| compound | system | functional | remark | result |
|---|---|---|---|---|
| interstitial hydrogen near the interface between amorphous Al<sub>2</sub>O<sub>3</sub> and the underlying amorphous InGaZnO<sub>4</sub> | distance to interface 1 = 0.5 Å, in a-InGaZnO<sub>4</sub>, CN(O) = 1 at q = +1, CN(Ga) = 1 and CN(Zn) = 1 at q = -1 | TASK | one site in one model; a metastable level in HSE06; the same calculation in HSE06 missed its lab check | transition level above valence band of amorphous InGaZnO4 (0/-1) 0.74 eV |
| missing O atom near the interface of amorphous SiO<sub>2</sub> with amorphous InGaZnO<sub>4</sub>, atomistic model 2 | 2-coordinated site (all Si) in amorphous SiO<sub>2</sub>, 4.4 Å away from interface 1 | DFT (r2SCAN) | one site in one model; a metastable level in HSE06; the same calculation in HSE06 missed its lab check | transition level above valence band of amorphous InGaZnO4 (+1/0) 0.66 eV |